How well do first-principles methods describe Zn3N2 (Ia-3)?

### Formation energy
| source | value | notes |
|---|---|---|
| MACE-MPA-0 (machine-learned potential) | 0.079 eV/atom | calculated |
| r2SCAN+D3(BJ)-ATM | -0.046 eV/atom | calculated |
| r2SCAN | -0.029 eV/atom | calculated |
| OFR2 | -0.019 eV/atom | calculated |
| r2SCAN+rVV10 | -0.069 eV/atom | calculated |
| PET-OMat-S (machine-learned potential) | 0.07 eV/atom | calculated |
| HSE06 | 0.063 eV/atom | calculated |
| r2SCANh | -0.045 eV/atom | calculated |
| measured | -22.2 kJ/mol, or -0.046 eV/atom | formation enthalpy, cubic D5_3 type, 298 K |
| measured | -23 kJ/mol, or -0.0477 eV/atom | formation enthalpy, cubic |
| measured | -22.6 kJ/mol, or -0.0468 eV/atom | formation enthalpy, cubic, 298 K |

### Density
| source | value | notes |
|---|---|---|
| r2SCAN | 6.49 g/cm³ | calculated |
| HSE06 | 6.44 g/cm³ | calculated |
| r2SCAN+rVV10 | 6.55 g/cm³ | calculated |
| r2SCANh | 6.53 g/cm³ | calculated |
| OFR2 | 6.52 g/cm³ | calculated |
| measured | 6.22 g/cm³ | cubic, 298 K |
| measured | 6.4 g/cm³ | cubic, calculated from unit cell |
| measured | 6.2 g/cm³ | powder |
| measured | 6.222 g/cm³ | cubic |

### Lattice constant a
| source | value | notes |
|---|---|---|
| r2SCAN | 9.716 Å | calculated |
| measured | 9.74 Å | cubic |